First-principles data

| crystal | functional | remark | result |
|---|---|---|---|
| fcc cobalt(111)/hexagonal molybdenum disulfide (0001) | r2SCAN+rVV10 | this method failed a lab check: work of separation | work of separation per unit area 1.15 J/m2 |
| Fm-3m Ag(111) on P6/mmm YCu5(0001) | r2SCAN+rVV10 | - | work of separation per unit area 2.81 J/m2; shortest interatomic distance across the interface 2.65 Å; ΔΦ (Ag relative to YCu₅) -0.106 eV |
| rock-salt terbium arsenide (100)/tetragonal SrNb₄O₆(001), lattice match 2 | r2SCAN+rVV10 | - | work of separation per unit area 1.01 J/m2; shortest interatomic distance across the interface 2.56 Å; ΔΦ (TbAs relative to SrNb₄O₆) 1.04 eV |
| copper(111)/calcite-structured magnesium carbonate (101̄4) interface | r2SCAN+rVV10 | this method failed a lab check: a work of adhesion's change between two substrates | interface separation energy 0.520 J/m2; work of adhesion (capped at twice the metal surface energy) 0.524 J/m2; wetting angle θ 136 ° |
| monoclinic scandium tantalate (010)/tetragonal silver hexafluorotantalate (001) | r2SCAN+rVV10 | - | work of separation per unit area 0.908 J/m2; shortest interatomic distance across the interface 2.30 Å; interface dipole Δ 0.654 eV |
| R-3m Ba3Nb2O8(0001) on I-42d AgAlSe2(103) | r2SCAN+rVV10 | - | work of separation per unit area 0.557 J/m2; shortest interatomic distance across the interface 2.16 Å; interface dipole Δ -2.08 eV |
| tantalum nitride (101̄0) (P6̄m2)/cubic LaMg(100) | r2SCAN+rVV10 | - | work of separation per unit area 2.43 J/m2; shortest interatomic distance across the interface 2.33 Å; ΔΦ (TaN relative to LaMg) 2.90 eV |
| tantalum nitride (112̄0) (P6̄m2)/monoclinic AlGa₃N₄(010) [wurtzite (11-20)] | r2SCAN+rVV10 | this method failed a lab check: work of separation | work of separation per unit area 2.95 J/m2 |
| marcasite-type copper diselenide (010)/hexagonal molybdenum disulfide (0001) | r2SCAN+rVV10 | this method failed a lab check: work of separation | work of separation per unit area 0.292 J/m2 |
| rhombohedral NaScO₂(101̄1)/orthorhombic YCuS₂(100), lattice match 2 | r2SCAN+rVV10 | - | work of separation per unit area 0.847 J/m2; shortest interatomic distance across the interface 2.19 Å; interface dipole Δ -2.35 eV |
| cubic copper(I) iodide (110)/tetragonal barium titanate (100) | r2SCAN+rVV10 | - | work of separation per unit area 0.549 J/m2; shortest interatomic distance across the interface 1.88 Å; interface dipole Δ 0.791 eV |
| fcc gold(111)/zinc-blende aluminum antimonide (111)B | r2SCAN+rVV10 | this method failed a lab check: work of separation | work of separation per unit area 1.61 J/m2 |
| Pm-3m CoAl(100) on Ia-3 Dy2O3(110) | r2SCAN+rVV10 | this method failed a lab check: work of separation | work of separation per unit area 2.12 J/m2 |
| Cmcm ScGe(111) on F-43m HoNiSb(110) | r2SCAN+rVV10 | this method failed a lab check: work of separation | work of separation per unit area 1.93 J/m2 |
| P63/mmc Al5C3N(0001) on P-3m1 SrZn2As2(0001) | r2SCAN+rVV10 | - | work of separation per unit area 0.741 J/m2; shortest interatomic distance across the interface 2.35 Å; interface dipole Δ -1.08 eV |
| cubic carbon(100)/ferroelectric orthorhombic zirconia(100) | r2SCAN+rVV10 | - | work of separation per unit area 2.82 J/m2; shortest interatomic distance across the interface 1.43 Å; interface dipole Δ 1.55 eV |